Computed values

At the r²SCAN+rVV10, corrected for spin-orbit coupling level, antimonselite (Sb₂Se₃) shows a computed smallest direct gap of 1.04 eV. Measurements on it find a smallest direct gap of 1.17 eV (orthorhombic, 298 K).